Simulation summary

harmonic transition-state theory on rev-vdW-DF2 predicts that *CH₃CH₂OH → *CH₂CH₂OH + *H on Rh(111) predosed with fluorine to 9.9 atoms nm⁻² (slab cell with a surface area of 1.01 nm²) (remark: this method missed its lab check on clean surfaces' barriers; any barrier to entering the layer is left out) has a log10 of the probability of reaction per impinging gas molecule at 300 °C, provided the layer does not block it of 0.0.